{"compound": "silicon (100)-(2×1) surface in which every dimer carries one NH2 group and one hydrogen atom (NH2 always on the same side of the row)", "system": "reaction [C4H9S]* + Ru(tmm)(CO)3 → [C4H9S]Ru(tmm)(CO)2* + CO (Ru(tmm)(CO)3 = tricarbonyl(trimethylenemethane)ruthenium) at a full inhibitor layer of butanethiol (bound by BuSH + NH2* → C4H9S* + NH3; 3.4 per nm²), less one molecule per cell,, lateral cell area 1.18 nm², under 10 Pa of gas", "method": "transition-state theory on rev-vdW-DF2//r2SCAN+rVV10", "remark": "not checked against measurements; an unconfirmed saddle; with estimated vibrations", "k_B T² d ln k/dT for the reaction from the adsorbed state at 250 °C [eV]": 1.84, "log10 of the first-order rate constant for reaction of the adsorbed species, in s⁻¹, at 250 °C": -4.1, "log10 of the reverse rate constant in s⁻¹ at 250 °C": 9.1, "log10 of the reactive sticking probability at 250 °C": -17.4}